Calculated properties

Al4 As4 Ga1 In1 N2 in C2/m, #12 was studied in GGA-PBEsol, where its enthalpy of formation equals -0.22 eV/atom.